Computed values

CoNiCu2 (space group No. 25) by PET-OMat-S (machine-learned potential) -> volume 11.3 Å³ per atom
BaSrHf2O6 (space group No. 123), uniaxial strain ε = -2.4% along [001] by DFT-PBEsol -> volume 13.8 Å³ per atom
Fe4Mn (space group R-3m), at 4.5 GPa by MACE-MPA-0 (machine-learned potential) -> volume 10.3 Å³ per atom
CoPt3Ni2 (space group C2/m), -1.5% biaxial strain in the (001) plane by DFT-PBEsol -> volume 12.8 Å³ per atom